* K(HF)(H₂PO₄) (P2₁/c, No. 14): r2SCAN meta-GGA electron density-of-states effective mass 0.53 m0, Nc at room temperature 9.7e+18 cm⁻³, E_CB2 − E_CB1 1.62 eV, hole density-of-states effective mass 35 m0, effective density of states for holes at room temperature 5.2e+21 cm⁻³, energy separation between the two highest valence bands 0.00 eV